{"compound": "cubic InN", "method": "HSE06", "computed E_gap [eV]": 0.5, "expt.": "band gap 0.61 eV (zincblende, direct)"}